DFT results

Task: estimate the transition-state theory on r²SCAN+rVV10 result for the reaction O-H* + Ru(acac)3 → O-Ru(acac)2* + Hacac (Ru(acac)3 = tris(acetylacetonato)ruthenium) at a full inhibitor layer of bis(dimethylamino)dimethylsilane (bound by SiMe2(NMe2)2 + H* → SiC4H12N* + C2H7N; 0.7 per nm²) on methylated amorphous SiO₂ with 2.8 Si-CH₃/nm² and 1.4 OH/nm² (model of SiOCH) (1.45 nm² cell, gas at 10 Pa) (remark: not checked against measurements; one patch of a glass that a learned potential made; the slab may have a lower form; with estimated vibrations).
Answer: decadic logarithm of the reverse reaction rate constant, k in s⁻¹, at 250 °C 8.7 and base-10 logarithm of the reactive sticking coefficient, 250 °C -23.9